Simulation summary

Co(CO)4* dissociation to Co(CO)3* and CO* on Co–Si-terminated CoSi(100) with an adlayer of 20.5 Co atoms nm⁻², simulation cell of 1.17 nm² in the surface plane; RPBE//rev-vdW-DF2 (remark: the clean surface's value is doubtful); energy of the transition state less that on the clean surface, both relative to the gas: -0.79 eV
adsorbed TaCl5 reacting with adsorbed Si to give adsorbed TaCl4 plus adsorbed SiCl on the Si-terminated (10-12) surface of TaSi2 precovered with 11.8 Si per nm², simulation cell of 1.53 nm² in the surface plane; optB88-vdW//rev-vdW-DF2 (remark: the same calculation in rev-vdW-DF2 missed its lab check on clean surfaces' barriers; the surface itself rearranges; the clean surface was searched harder than the layer); energy of the transition state less that on the clean surface, both relative to the gas: 0.10 eV
elementary step Nb(CH3)3Cl2* → Nb(CH2)(CH3)2Cl2* + H* on the Si-terminated (10-12) surface of NbSi2 at a preadsorbed Si coverage of 13.7 nm⁻², simulation cell of 1.53 nm² in the surface plane; RPBE//rev-vdW-DF2 (remark: the layer has a lower arrangement that the search missed; it binds differently on the clean surface); energy of the transition state less that on the clean surface, both relative to the gas: 0.46 eV
reaction Ni(iPr-amd)2* → Ni(CH3CH(CH3)NC(CH3)NC(CH3)CH3)(iPr-amd)* + H* on Al/Ni-terminated NiAl(110) precovered with 0.6 iPr-amd per nm², 1.64 nm² cell, iPr-amd: N,N'-diisopropylacetamidinate; rev-vdW-DF2 (remark: this method missed its lab check on clean surfaces' barriers; the clean surface was searched harder than the layer; it binds differently on the clean surface); energy of the transition state less that on the clean surface, both relative to the gas: 0.62 eV
the reaction HCOOH* → HCOO* + H* on Mo(110) precovered with 1.7 C6H6 per nm², 1.75 nm² cell; r²SCAN+rVV10//rev-vdW-DF2 (remark: the same calculation in rev-vdW-DF2 missed its lab check on clean surfaces' barriers; the clean surface's cell may differ in width); energy of the transition state less that on the clean surface, both relative to the gas: -0.09 eV
dissociation of adsorbed CH3OH into adsorbed CH3O and H on Ru(10-15) with 1.8 preadsorbed ethylbenzene molecules per nm², 1.69 nm² cell, PhEt: ethylbenzene; optB88-vdW//rev-vdW-DF2 (remark: the same calculation in rev-vdW-DF2 missed its lab check on clean surfaces' barriers; the clean surface's cell may differ in width); energy of the transition state less that on the clean surface, both relative to the gas: 0.26 eV
reaction Ir(hfac)(CO)2* → Ir(CO)2* + hfac* on Ir(111) precovered with 5.6 NH per nm², 1.61 nm² cell, hfac: hexafluoroacetylacetonate; RPBE//rev-vdW-DF2 (remark: the layer has a lower arrangement that the search missed; the barrier may be too high, as the path starts above the reactants' lowest state; counts from the reactant's rearranged layer; the top may be too high, as its layer is in a higher form than the reactant's; the search may have missed a lower arrangement of the layer; the clean surface's value is doubtful); energy of the transition state less that on the clean surface, both relative to the gas: 1.22 eV
reaction Ti(N(CH3)2)4* → Ti(CH3NCH2)(N(CH3)2)3* + H* on Si-terminated C54-TiSi2(111) precovered with 5.5 I per nm², simulation cell of 1.82 nm² in the surface plane; optB88-vdW//rev-vdW-DF2 (remark: the same calculation in rev-vdW-DF2 missed its lab check on clean surfaces' barriers; the barrier may be too high, as the path starts above the reactants' lowest state; it binds differently on the clean surface); energy of the transition state less that on the clean surface, both relative to the gas: 0.52 eV
reaction Al(C2H5)3* → Al(C2H5)2* + C2H5* on Al/Sc-terminated Al3Sc(111) precovered with 2.5 (MeCp) per nm², simulation cell of 2.03 nm² in the surface plane; rev-vdW-DF2 (remark: this method missed its lab check on clean surfaces' barriers; the layer rearranges into a higher form than its reference, and a lower one may exist; may include a further rebuilding of the surface; it binds differently on the clean surface; the clean surface's cell may differ in width); energy of the transition state less that on the clean surface, both relative to the gas: 1.45 eV
the reaction RhF6* → RhF5* + F* on Rh(111) precovered with 9.9 H per nm², 1.01 nm² cell; r²SCAN+rVV10//rev-vdW-DF2 (remark: the same calculation in rev-vdW-DF2 missed its lab check on clean surfaces' barriers; the energy of spin polarization is rev-vdW-DF2's; the slab's lower magnetic state isn't used; it binds differently on the clean surface); energy of the transition state less that on the clean surface, both relative to the gas: 0.76 eV
SiH4(a) → SiH3(a) + H(a) on Si-terminated Mo3Si(110) predosed to a coverage of 7.4 Br atoms/nm², simulation cell of 1.35 nm² in the surface plane; RPBE//rev-vdW-DF2 (remark: it binds differently on the clean surface); energy of the transition state less that on the clean surface, both relative to the gas: 2.11 eV
the reaction Si3H8* → SiH3SiH2SiH2* + H* on Si-terminated tetragonal MoSi2(112) precovered with 9.7 CO per nm², 1.24 nm² cell; optB88-vdW//rev-vdW-DF2 (remark: the same calculation in rev-vdW-DF2 missed its lab check on clean surfaces' barriers; the layer has a lower arrangement that the search missed; the surface itself rearranges; counts from the reactant's rearranged layer; the top may be too high, as its layer is in a higher form than the reactant's; may include a further rebuilding of the surface; it binds differently on the clean surface; the top lies below the separated reactants or products); energy of the transition state less that on the clean surface, both relative to the gas: 0.37 eV